Computed values

CoTeO3 (Pnma)
functional: PBEsol+SOC
remark: not the ground state
net moment: 0.60 μB/atom

Sr2Mg6Sn3 (P-62m), (10-10) surface, 7.5 Å film
functional: GGA-PBEsol
remark: doubtful
density of states within about 0.2 eV of the Fermi level: 0.353 states/eV per atom